DFT results

DFT (r2SCAN) gives a neutral Ag-on-Mg antisite in CsMgAgSe2 (C2/m) (30-atom cell) a mean outward relaxation of the nearest neighbours around the defect of 0.085 angstrom and a maximum change in position of a host atom of 0.188 angstrom.

DFT (r2SCAN) gives a slab cut parallel to the (010) plane of V₂NiSe₄ (about 8 Å thick) an electron work function of 5.0 eV.

DFT (PBEsol) predicts that the (110) surface of cubic ZnMgSr₂ (Fm-3m, No. 225) (11.2 Å film) has an average DOS within approximately ±0.2 eV of the Fermi level of 0.934 states/eV per atom.

Experimentally, Ba2TiO4 (P21/c) has a formation enthalpy of -2243 kJ/mol (298 K). hybrid DFT (HSE06) gives beta-dibarium titanate an E_form of -3.1 eV atom⁻¹.

SOGGA gives the (10-10) surface of hexagonal Pd₆Ca₂Ge₃ (P-62m, No. 189) (18.9 Å film) (remark: doubtful: it includes the strain energy of another functional's geometry) a surface energy σ of 1.1 J/m².

rVV10 gives tetragonal Al₄Ni₂CoMn (P4/mmm, No. 123) an average DOS within approximately ±0.4 eV of the Fermi level of 0.749 states/eV per atom and an energy relative to the composition-weighted average of MnNiAl₂ and CoNiAl₂ in their P4/mmm forms of 16.19 meV atom⁻¹.

DFT (r2SCAN) gives substitutional Pd on the Pt site in tetragonal AgPt₂Se₄ (I4₁/amd, No. 141) (1 in 8) an average DOS within approximately ±0.4 eV of the Fermi level of 0.456 states/eV per atom.

r2SCAN50+SOC predicts that neutral antisite Al on the In sublattice (site 1 of 2) in monoclinic Al₂In₃Sb₅ (Cm, No. 8) (30-atom cell) has a computed largest eigenvalue gap in the neighborhood of the Fermi level of 2.844 eV and a computed energy separation between the highest filled and lowest empty states of 2.844 eV.

PET-OMat-S (machine-learned potential) predicts that Sc substituting for Ti in TiTa2Nb5C4 (P3m1) (1 in 4) has a substitution energy E_sub of 0.6 eV.

DFT (r2SCAN) gives the (11-20) surface of rhombohedral Al₃InAs₃Sb (R3m, No. 160) (6.3 Å film) a valence band maximum below the vacuum level of 5.4 eV.

DFT (r2SCAN) predicts that a neutral Ba vacancy (3-fold site) in Ba3Sc2Bi4 (C2/m) (27-atom cell, from the pure elements) (remark: doubtful) has a defect formation enthalpy ΔHf of 4.0 eV.

DFT (PBEsol) gives a neutral Ni vacancy in NiAl4 (I4/mmm) (45-atom cell, Al-rich) a defect formation enthalpy ΔHf of 0.1 eV.